Computed values

B segregated at the fcc Cu Σ5 (310)[001] symmetric tilt GB, interstitial site, solute coverage 4.95 atoms/nm² by DFT-r2SCAN => shortest B-Cu distance 2.08 Å, Bader charge of the B solute -0.35 e, expansion normal to the boundary, relative to the clean one 0.26 Å